First-principles data

- Hf in place of Al at the 180° domain wall on (10-10) in wurtzite AlN, the zigzag inversion boundary IDB*, charge +1, one defect per 93 Å² of wall, wall moving held flat: HSE06 on r2SCAN+rVV10 geometries (remark: not checked against measurements) activation energy for motion of an equal area of pristine domain wall 3.071 eV
- gaseous Ru(C2Me2)(CO)3, name: (2-butyne)tricarbonylruthenium: binary-encounter-Bethe (BEB) theory on Hartree-Fock orbitals with an ωB97M-V threshold (remark: not checked against measurements; Hartree-Fock's electronic state may differ from DFT's) total electron-impact ionization cross section at 70 eV 21.7 Å², total electron-impact ionization cross section at 100 eV 21.8 Å², total electron-impact ionization cross section at 200 eV 18.0 Å², total electron-impact ionization cross section at 500 eV 11.0 Å², total electron-impact ionization cross section at 1000 eV 6.74 Å²
- Al2O3/In0.5Ga0.5As(110), As atom (bonded to 1 H at 1.52 Å, 2 Ga at 2.48 to 2.56 Å and 1 In at 2.67 Å; 1.1 Å into the In0.5Ga0.5As from the interface) in a stack: HSE06 ΔSCF (remark: atoms' shifts narrowly missed their lab check; one small model of the interface; the alloy is an ordered stand-in) EB − ⟨EB⟩ for As 3d (average taken inside the In0.5Ga0.5As) 0.60 eV
- a-InGaO (In:Ga = 3:1), Ga atom (bonded to 4 O; 2.82 Å from the defect) at an O vacancy holding two H (charge 0; as two H on metals; the missing O was bonded to 1 In and 2 Ga; nearest metals Ga at 1.8 Å, In at 2.2 Å, Ga at 2.5 Å, Ga at 2.9 Å and Ga at 3.5 Å): DFT (r2SCAN) (remark: not checked against measurements; a learned potential made the glass; with the core hole its sign may differ) Ga 1s XPS binding energy shift (initial-state approximation) referenced to the mean of all Ga sites in the defect-free film -0.02 eV, initial-state Ga 1s core-level shift (CLS) from the same atom's binding energy in the pristine structure -0.10 eV
- Y-substituted HfO2 in the monoclinic P21/c structure (6.25% of cation sites, filled layer by layer in adjacent planes normal to the polar phase's c axis) with charge-balancing vacancies on 1.56% of the O sublattice, stress-free, Hf30Y2O63 cell: DFT (PBEsol) (remark: not checked against measurements) min(apc, bpc, cpc) 5.126 Å, intermediate edge length of the pseudocubic cell 5.187 Å, longest pseudocubic axis 5.292 Å
- hydroxylated wurtzite ZnO(0001), with 5.6 bridging OH per nm², after replacing 1.8 OH per nm² by F, 1.08 nm² cell: r2SCAN+rVV10 (remark: the polar slab has an unscreened field) vacuum-referenced VBM of the slab's upper half -5.05 eV, LUMO energy of the top half of the slab with respect to the vacuum level -3.44 eV
- 4-layer stack of H-MoTe2 in AbA BcB CaC BcB stacking, sites lettered from the bottom, anions in capitals: DFT (LDA) (remark: not checked against measurements; the LDA lacks long-range dispersion) interlayer binding energy per van der Waals gap 13.64 meV/Å^2
- amorphous phase of In-Ga-Zn-O with 4:2:3 cation stoichiometry, O atom (bonded to 2 In, 1 Ga and 1 Zn at 1.85 to 2.21 Å), defect-free, quenched sample 5: r2SCAN with semicore states (remark: such values missed their lab check; a learned potential made the glass) ¹⁷O quadrupole coupling constant (C_Q) 2.48 MHz
- polar Pca2₁ phase of ZrO2 with 6.25 cat.% Ce, (111) film at +3% biaxial strain, one quasi-random Zr30Ce2O64 cell, single domain, axis 1 the long one and 3 along the polarization as counted from fluorite: DFT (PBEsol) (remark: not checked against measurements) C11 226 GPa, C22 332 GPa, C33 339 GPa, C23 98 GPa, C13 57 GPa, C12 71 GPa
- substitutional Mo on one Si site 0.4 Å below the Si-terminated ZrSi2(021) surface, axes c < a < b, Mo relaxes off the site: rev-vdW-DF2 (remark: this method missed its lab check on pure metals; a host atom moved far off its site) E_sub (Mo replacing Si, solid Mo and Si as references) 1.70 eV, segregation energy relative to the equivalent site 5.3 Å below the surface (negative if this site is favored) -1.08 eV
- polar orthorhombic (Pca21) Hf0.5Zr0.5O2 with Ga on 6.25% of the cation sites and Ta on 6.25% of the cation sites, stress-free, one quasi-random Hf14Zr14Ga2Ta2O64 cell: r2SCAN+rVV10 effective coordination of Ga atoms 5.6, mean bond length of gallium atoms 2.017 Å, effective coordination of Hf atoms 6.7, mean bond length of hafnium atoms 2.125 Å, effective coordination of Zr atoms 6.7, mean bond length of zirconium atoms 2.141 Å
- bare Al(111) surface, Cl atom (bonded to Al, and to Al of the surface; one of 2 alike) of intact adsorbed AlCl3, coverage 0.91 per nm²: r2SCAN ΔSCF on r2SCAN+rVV10 geometries (remark: its lab check passed, but had no case like this) binding energy of the Cl 2p3/2 photoemission line (zero at the Fermi level, calibrated using one measured line) 199.23 eV
- polar o-phase (Pca21) ZrO2 (111) film with 2 layers of metal ions and vacuum on both sides, polar axis c, with 1 × (F⁻ added on the positive face and O replaced by F on the negative face) per 46 Å² cell: r2SCAN+rVV10 (remark: not checked against measurements) effective CN in cation plane 1, counted from the surface toward which the polarization points 5.7, effective CN in cation plane 2, counted from the surface toward which the polarization points 5.8
- cyclo[C(C(C)(CH2))CCHC(CH3)(O)CHCH]* + O* → cyclo[C(C(C)(CH2))CCC(CH3)(O)CHCH]* + OH* on Ru(10-11): optB88-vdW//rev-vdW-DF2 (remark: not checked against measurements) ΔEr (each adsorbed species calculated separately) 0.49 eV
- bare Cu(111) versus amorphous SiO2 with 4.1 OH per nm², initial uptake of (cyclopentadienyl)tris(dimethylamido)hafnium after the inhibitor 2,2,6,6-tetramethyl-3,5-heptanedione (enol) (100 Pa; a layer with a one-molecule gap in each cell wherever it stays), precursor at 10 Pa: transition-state theory on r2SCAN+rVV10 (no better than guessing on published processes) (remark: this method missed its lab check on sticking probabilities; first steps on ideal surfaces, not a film's selectivity; one patch of a glass that a learned potential made; the limits are for a further step that takes 1 s or no time; the slab has a lower form; this approach missed its lab check on selectivity; uptake on Cu(111) may be too high; uptake on SiO2 is rough) lower estimate of log10 of the relative uptake rate, Cu(111) vs. SiO2, at T = 350 °C -0.3, log10(uptake rate on Cu(111) / uptake rate on SiO2) at 350 °C, upper limit 1.5
- gas-phase negative ion formation via e⁻ + GaCl2(NSi2H6) → GaCl(NSi2H6)⁻ + Cl: B2GP-PLYP-D3(BJ)//ωB97X-D3(BJ) (remark: not checked against measurements) thermochemical threshold at 0 K 1.41 eV
- aqueous conversion of [CrO(O2)2(OH)]⁻ (pentagonal pyramidal, singlet, ligand bound by 4 O) to [CrO2(HO2)(O2)]⁻ (trigonal bipyramidal, singlet, ligand bound by 3 O, protonated at O), balanced by liquid water; ligand, in any protonation state: peroxide: ωB97M-V/SMD//B3LYP-D4 with 12 explicit outer waters and a learned potential's vibrations (remark: not checked against measurements; unsure by about 10 kJ/mol) ΔG° at 25 °C 28.0 kJ mol⁻¹
- regular Zn–O bond near the interface between amorphous InGaZn4O7 and amorphous HfO2 on top of it, 1.9 Å into the amorphous InGaZn4O7 from interface 2, total charge 0, reaction: among the atoms of Zn-O + HF, a step that breaks Zn-O, Zn-F, O-Hf, Hf-O and O-H and forms Zn-F, O-Hf, O-H and Hf-O: DFT (r2SCAN) (remark: one path at one site in one model; may include a change elsewhere in the stack; an end point may not be fully relaxed; not checked against measurements) energy change from the isolated neutral site and gaseous HF to the initial state -1.23 eV, formation energy of the final state from the neutral site and gas-phase HF -0.83 eV
- CsCl-type ScZn: r2SCAN+rVV10//rev-vdW-DF2 (remark: not checked against measurements; counts from a magnetic state of an element, which rev-vdW-DF2 finds nonmagnetic) enthalpy of formation at 298 K (harmonic approximation) -0.419 eV/atom
- YNiSi (Pnma), r2SCAN structure, axes b < a < c: LAK + Boltzmann transport with a constant mean free path (remark: the same calculation in r2SCAN missed its lab check; so anisotropic that a polycrystal's value can lie far from the mean) single-band carrier concentration at 295 K from the absolute value of the mean RH 2.94 ×10²² cm⁻³, Hall mobility μH at 295 K per nanometer of mean free path 1.34 cm2/V·s
- SiO2/Si(111) stack, Si atom (bonded to 4 O at 1.60 to 1.62 Å; 4.0 Å from the defect's centre; 2.4 Å into the amorphous SiO2 from the interface) at interstitial H (charge -1; 0.6 Å into the amorphous SiO2 from the interface) in a stack: r2SCAN ΔSCF on HSE06 geometries (remark: atoms' shifts narrowly missed their lab check; one small model of the interface; a lower structure may be missing; the frozen core made Si's shifts 12% too large in test molecules; includes this model's interface dipole) Si 2p binding energy shift with respect to the average in the interior of defect-free silicon 3.12 eV
- cubic C (carbon) (Fd-3m, no. 227), defect pair of substitutional Ge and substitutional O, in its lowest form at each charge: DFT (r2SCAN) (-1/0) acceptor level above the valence band 3.01 eV, pressure derivative of the (0/-1) level position above the valence-band maximum 10 meV/GPa, linear pressure coefficient of E_CBM − ε(0/-1) -5 meV/GPa
- Si on Ru's site in amorphous Ru70Ta30, mean over sites: PBEsol on r2SCAN geometries (remark: not checked against measurements; a learned potential made the glass; sites were chosen for an easy hop of the host's atom) binding energy with an adjacent ruthenium vacancy, positive when binding is favorable 0.14 eV, jump barrier into an adjacent ruthenium vacancy 0.33 eV
- the gas-phase dissociation Ag(N2) → Ag + N2: r2SCAN-D4//ωB97X-D3(BJ) (remark: not checked against measurements) bond cleavage energy at 0 K 0.02 eV
- cubic Mo (molybdenum) (Im-3m, no. 229), substitutional Mg on the Mo site at the maximum of the generalized stacking fault energy (GSFE) curve for 1/2[1-11] slip on the (110) plane: DFT (r2SCAN) (remark: not checked against measurements) ΔE_seg (site adjacent to the fault plane, nearest position, negative = segregation favored) -0.406 eV, change in fault energy per 1% of sites, estimated for a dilute random solid solution -13.1 mJ/m²
- Sr and Hf co-doped wurtzite AlN (4.17% and 4.17% of cation sites, respectively), stress-free, one quasi-random Al44Sr2Hf2N48 cell: DFT (r2SCAN) (remark: not checked against measurements) lattice constant a 3.165 Å, unit-cell edge c 5.031 Å
- amorphous phase of In-Ga-Zn-O with 2:1:1 cation stoichiometry, O atom (bonded to 3 In and 1 Zn at 1.97 to 2.26 Å), defect-free, quenched sample 2: HSE06 on r2SCAN geometries (remark: such values missed their lab check; a learned potential made the glass) ¹⁷O quadrupole coupling constant (C_Q) -1.31 MHz
- amorphous Al2O3 with 7.2 OH per nm², reaction [C5H7O2]* + Mo(NMe2)4 → NMe2* + [C5H7O2]Mo(NMe2)3* (Mo(NMe2)4 = tetrakis(dimethylamido)molybdenum) at a full inhibitor layer of acetylacetone (enol) (bound by Hacac + OH* → C5H7O2* + H2O; 3.6 per nm²), less one molecule per cell,, 1.11 nm² cell: optB88-vdW//r2SCAN+rVV10 (remark: not checked against measurements; one patch of a glass that a learned potential made; the slab has a lower form) ΔEr for forming the adsorbed products from the non-interacting reactants 0.29 eV
- reaction Ni(tmeda)* → Ni(CH3N(CH3)CH2CHN(CH3)CH3)* + H* on Ni-terminated δ-Ni2Si(100) (axes b < a < c), tmeda: tetramethylethylenediamine: RPBE//rev-vdW-DF2 (remark: this method puts whole depositions too far uphill) ΔEr (each adsorbed species calculated separately) 0.41 eV
- the aqueous cleavage of the Ge-Si bond of Ge(GeH3)(SiH3)(OH)-SiH3 (a cluster model of SiGe) by F⁻, 3 further explicit waters, etchant at 1 mol/L, direct path with no adduct: B3LYP-D4/C-PCM (remark: this method missed its lab check; rough, as its top isn't a saddle; ωB97M-V's barriers for Ge and SiGe are far above those from measured etch rates) free energy rise between the two structures that determine the ωB97M-V barrier (25 °C) 156.0 kJ mol⁻¹
- gas-phase bond fission of SnH2Cl yielding SnH2 + Cl: CCSD(T)//ωB97X-D3(BJ) (remark: not checked against measurements) bond cleavage energy at 0 K 2.78 eV
- [Hg(H2O)6]²⁺ + C5H7O2⁻ = [Hg(C5H7O2)(H2O)]⁺ + 5 H2O (aqueous), ligand, in any protonation state: acetylacetonate: r2SCAN-D4/SMD//B3LYP-D4 with no outer waters (remark: the same calculation in ωB97M-V/SMD missed its lab check; the method's mean absolute error on like measurements is 8.8 log units) common logarithm of the equilibrium binding constant at 25 °C 19.2